Simulation summary

FeBC (P63mc), -0.5% biaxial strain in the (11-20) plane
functional: GGA-PBE
calculated E_gap: 0.0 eV

Al₅InSb₆ (P31m), +2% equibiaxial strain in (0001)
functional: GGA-PBEsol
calculated E_gap: 0.6 eV

MnNiCl₂I₂ (Cm)
functional: r2SCAN+rVV10
calculated E_gap: 0.8 eV

Ta₂O₅ (tantalum pentoxide) (Cmmm)
functional: HSE06@PBE
calculated E_gap: 3.9 eV
observed: Ta2O5 (phase not stated): band gap 3.85 eV (crystalline)

GaB₂N₂P (P3m1)
functional: HSE06@PBE
calculated E_gap: 1.6 eV

B₃As₂Sb (Imm2), ordered Imm2 structure
functional: PBE+D2
calculated E_gap: 0.9 eV

Cs2Tl2Br3Cl3 (Fmm2), +1.6% uniaxial strain along [010], other dimensions held
functional: r2SCAN+D4
calculated E_gap: 1.0 eV

Cs2RbBiF6 (Fm-3m), -0.8% biaxial strain in the (001) plane
functional: r²SCAN
calculated E_gap: 5.2 eV

SrMg₂Pb (P4/mmm)
functional: DFT-LDA
calculated E_gap: 0.0 eV

Sn3SiO8 (Immm)
functional: PBE0@PBE
calculated E_gap: 3.6 eV

LiAgF₂ (R-3m)
functional: HSE06@PBE
calculated E_gap: 3.2 eV

GeSn₂S₃Se₃, free-standing 2D crystal
functional: HSEsol
calculated E_gap: 1.4 eV